Calculated properties

HSE06+SOC gives free carriers (electrons) in Ba₂SrS₃ (barium strontium sulfide) (space group P3̄m1, no. 164) a Seebeck coefficient at 900 K (doping 1e+18 per cm³) of -642 μV/K, a Seebeck coefficient at 900 K (doping 1e+19 per cm³) of -444 μV/K, a Seebeck coefficient at 900 K (doping 1e+20 per cm³) of -250 μV/K and a Seebeck coefficient at 900 K (doping 1e+21 per cm³) of -87 μV/K.